According to HSE06 on r2SCAN geometries, a Ga atom (bonded to 4 O; 3.51 Å from the defect) at interstitial H (charge -1; as a hydroxyl; nearest metals In at 2.6 Å, In at 2.7 Å, In at 2.9 Å, In at 2.9 Å and Ga at 3.2 Å) in amorphous oxide with a metal composition of In:Ga:Zn = 3:2:1 (remark: such values missed their lab check; a learned potential made the glass; it may ionize in a larger cell; metals trap two of the electrons, and in HSE06 such forms are almost never as stable as charge +1) has a gallium-71 quadrupolar coupling C_Q of -8.9 MHz.

According to DD-r2SCAN, substitutional Se on the O site (Se_O) in IGZO [No. 10] (cation-ordered model, O sublattice site surrounded by 1 Ga + 3 In at 2.15 Å on average, spin moment 1 μB at charge +3 and 0 μB at charge +2, higher-energy local minimum at charge +2) (remark: it has rearranged away from the named sites; one charge is never the lowest (negative U); an unsure charge correction; one vibration describes it poorly; such barriers missed their lab check, and real ones can be far lower) has a classical e⁻ capture barrier (CCD curve crossing, q_initial = +3) of 0.30 eV, an activation barrier for capture of an electron at charge +3, Marcus model of 0.41 eV, a classical hole trapping barrier from configuration-coordinate potential energy curves, defect charge +2 before capture of 0.00 eV and a hole capture barrier from Marcus theory (initial charge state +2) of 0.02 eV.

At the DFT (r2SCAN) level, Ru on Ga's site in zinc-blende GaAs [F-43m] (net spin 0 μB at charge +1 and 1 μB at charge 0) (remark: such barriers missed their lab check, and real ones can be far lower) shows an activation barrier for capture of an electron at charge +1, Marcus model of 0.19 eV, a classical hole trapping barrier from configuration-coordinate potential energy curves, defect charge 0 before capture of 0.30 eV and a hole capture barrier from Marcus theory (initial charge state 0) of 0.23 eV.

At the r2SCAN+rVV10 level, the band of the bend of NH bonded to three Ga (12 modes per cell) on GaN(10-10) with NH₂ and H coadsorbed one per site on all first-layer Ga and N atoms respectively (supercell cross-section 1.0 nm²) (remark: not checked against measurements) shows an I_IR per cell (E ⊥ surface) of 1.3 km/mol.

According to r2SCAN+rVV10, the reaction MoOF4 → MoOF4* (in which the surface's Si-H bond parts) on Si(100) (2×1) reconstructed surface with every dimer atom capped by one H (simulation cell cross-section 1.18 nm²) (remark: this method missed its lab check on barriers; a higher saddle may lie on the way; a spin crossing wasn't calculated; an electron probably moves on adsorption; its electronic state is in doubt; the path was followed in a higher electronic state) has a ΔE‡ (from the adsorbed state) of 1.30 eV.

At the ωB97M-V//ωB97X-D3(BJ) level, the gas-phase ion-pair dissociation e⁻ + MoF₄Cl → MoF₄⁺ + Cl⁻ + e⁻ (remark: not checked against measurements) shows a thermochemical threshold E_th(0 K) of 8.54 eV.

According to PBE0-D3(BJ)//ωB97X-D3(BJ), gaseous Si2HCl5 (name: pentachlorodisilane) has a first vertical ionization energy of 10.21 eV and an adiabatic ionization energy (AIE) of 9.52 eV.

According to r2SCAN ΔSCF, a phosphorus–indium divacancy (V_P–V_In) in zinc-blende indium phosphide (charge 0, atom: In with 3 P at 2.49 to 2.52 Å, 3.1 Å from the defect) (remark: such values missed their lab check, which had only other elements; one k-point can split like atoms by about 0.3 eV) has a binding-energy shift of the In 3d photoemission peak from its position in the defect-free material of 0.69 eV, an initial-state In 3d binding-energy shift with respect to the pristine crystal of 0.71 eV and a final-state contribution to the In 3d core-level shift relative to the perfect crystal of -0.02 eV.

According to PBE0-D3(BJ)//ωB97X-D3(BJ), the gas-phase ion-pair formation e⁻ + WO2Br → WO2⁺ + Br⁻ + e⁻ (remark: not checked against measurements) has a thermochemical threshold E_th(0 K) of 9.72 eV.

At the rev-vdW-DF2 level, an ordered monolayer of the thiol C6H6S (R-SH → RS* + ½ H2, R = phenyl) on unmodified silver (111) (Γ = 3.47 molecules nm⁻², 1/cell) (remark: this kind of calculation missed its lab check; without the metal adatoms that real thiolates bind; such tilts were far too large) shows an off-normal tilt of the molecular chains of 45 deg.

According to RPBE//rev-vdW-DF2, the PF₃ adsorbate on a tetragonal MoSi₂(112) slab with Si termination and a pre-existing Si adlayer of 15.7 atoms/nm² (cell cross-section 1.65 nm^2) (remark: the same calculation in rev-vdW-DF2 missed its lab check on clean surfaces; the search may have missed a lower arrangement of the layer; the layer is metastable) has an adsorption energy ΔE_ads (exothermic negative) of 0.23 eV.

At the ωB97M-V//ωB97X-D3(BJ) level, the gas-phase fragmentation of ZrCl₃(NC₄H₈) into separated NC₄H₈⁺ (isomerized) and ZrCl₃⁻ ions by inelastic electron scattering (ligand: pyrrolidino) (remark: not checked against measurements; a ground state's spin is unsure) shows a thermochemical threshold E_th(0 K) of 7.56 eV.

At the r2SCAN+rVV10 level, the α-PbO₂ phase of TiO₂ with 2 Ta substituting for Ti and 2 N for O per 8-formula-unit cell (lowest-energy configuration in the search, zero-stress geometry, symmetry P-1) (remark: not checked against measurements; the α-PbO2-type cell's phonons weren't tested) shows a shortest cell length of 4.591 Å, an intermediate unit-cell dimension of 4.950 Å, a maximum lattice parameter of 5.553 Å, a V per formula unit of 31.55 Å3 and a maximum displacement from an ideal lattice site of 0.09 Å.

At the PBE0-D3(BJ)//ωB97X-D3(BJ) level, the removal of one oxygen atom from an isolated HfOI₂ molecule to leave HfI₂ (remark: not checked against measurements) shows a bond dissociation energy (BDE) at 0 K of 7.37 eV.

According to HSE06 on r2SCAN+rVV10 geometries, ZrO₂ (Pca2₁) doped with Ti at 9.38% of the cation sublattice (cell relaxed to zero stress, single Zr₂₉Ti₃O₆₄ SQS, all units switched together through Pbcm, oxygen penetrating the cation planes) has a theoretical band gap E_g (at the transition state) of 4.69 eV.

According to DFT (LDA), vacancy-compensated Al-doped Pca2₁ HfO₂, Al on 6.25% of cation sites and vacancies on 1.56% of O sites ((001) film, +2% biaxial strain, Hf₃₀Al₂O₆₃ SQS cell, single domain, axis 1 = long axis, axis 3 ∥ P (fluorite reference)) (remark: not checked against measurements) has a stiffness coefficient C11 of 287 GPa, a stiffness coefficient C22 of 373 GPa, a stiffness coefficient C33 of 373 GPa, a stiffness coefficient C23 of 125 GPa, a stiffness coefficient C13 of 96 GPa and a stiffness coefficient C12 of 92 GPa.

According to PBE0-D3(BJ), the gas-phase reaction Al(N(CH3)2)3 → Al(CH3NCH2)(N(CH3)2)2 + H (remark: not checked against measurements) has a molar enthalpy of reaction at 298 K of 362.6 kJ/mol and an entropy of reaction at 298 K and 1 bar of 139 J/(mol K).

At the RPBE//rev-vdW-DF2 level, the loss of one H atom from adsorbed CH₂NH₂ to the Cu(111) surface, leaving CH₂NH* and H* (remark: not checked against measurements) shows a ΔE of reaction with adsorbates at infinite separation of 0.01 eV.

According to CCSD(T)//ωB97X-D3(BJ), the gas-phase dissociative electron attachment e⁻ + SiHFClBr → SiHFBr + Cl⁻ (remark: not checked against measurements) has a thermochemical threshold E_th(0 K) of 1.30 eV.

According to r2SCAN+rVV10, the reaction O-H* + Mo(NMe2)4 → O-Mo(NMe2)3* + HNMe2 (Mo(NMe2)4 = tetrakis(dimethylamido)molybdenum) on methylated amorphous SiO2 (a model of SiOCH), with 2.8 Si-CH3 and 1.4 OH per nm² (1.45 nm² cell) (remark: one patch of a glass that a learned potential made; the slab may have a lower form) has a d_TS(H–N) of the bond formed in the reaction of 1.30 Å, a d_TS(Mo–O) of the bond formed in the reaction of 2.97 Å, a d_TS(O–H) of the bond cleaved in the reaction of 1.18 Å, a d_TS(Mo–N) of the bond cleaved in the reaction of 2.05 Å, a lower bound on the saddle-point imaginary frequency of 502 cm⁻¹ and a zero-point vibrational energy (ZPVE) correction to the transition-state energy vs separated reactants of -0.03 eV.

At the ωB97X-D3(BJ) level, gaseous [(MgF2)2]⁺ (doublet, cation of: magnesium difluoride dimer) shows a vibrational zero-point energy of 0.279 eV, a harmonic wavenumber of the lowest-frequency vibration of 92 cm⁻¹ and a highest harmonic vibrational frequency of 586 cm⁻¹.

At the RPBE ΔSCF on r2SCAN+rVV10 geometries level, a Zn atom (bonded to 2 C, and to 3 Mo of the surface) of intact adsorbed ZnEt2 on p(2×1)-O/Mo(110) (0.5 ML, threefold hollow) (adsorbed at an areal density of 0.89/nm²) (remark: not checked against measurements; at best metastable, as a reacted form is lower) shows a core-level Zn 2p3/2 binding-energy shift (relative to Zn bonded to 2 C in gaseous ZnEt2, after adding the adsorbate-free surface's work function) of -2.15 eV.

At the LAK on r2SCAN geometries level, a Ga atom (bonded to 4 O; 3.40 Å from the defect) at interstitial H (charge +1; as a hydroxyl; nearest metals Ga at 2.4 Å, Ga at 2.5 Å, Ga at 2.8 Å, Ga at 2.8 Å and In at 3.2 Å) in amorphous In-Ga-Zn oxide (In:Ga:Zn = 2:3:1) (remark: such values missed their lab check; a learned potential made the glass) shows a gallium-71 quadrupolar coupling C_Q of -27.2 MHz.

At the one-shot HSE06 on r2SCAN+rVV10 orbitals and geometries level, a free-standing (110) slab of tetragonal (P42/nmc) ZrO₂ with 2 cation layers (indices based on a 3.6 × 3.6 × 5.2 Å unit cell, bare surfaces, symmetry preserved) (remark: not checked against measurements; keeps its phase only while its symmetry is held; the k-mesh can miss a band edge) shows an electron affinity measured from the bulk E_C to the mean of the two surface vacuum levels of 2.43 eV.